formula	symmetry	system	theory	MLIP migration energy for three-dimensional vacancy-mediated Li diffusion [eV]
F$_4$Li$_2$Mg	P4$_1$22	ion: Li, by: vacancy, directions: 3	a learned potential (on structures that it relaxed and DFT didn't)	0.66
HLi$_{23}$N$_8$	Pmn2$_1$	ion: Li, by: vacancy, directions: 3	a learned potential (on structures that it relaxed and DFT didn't)	0.19
tetragonal LiMnO$_2$	I4$_1$/amd	ion: Li, by: vacancy, directions: 3	a learned potential (on structures that it relaxed and DFT didn't)	0.23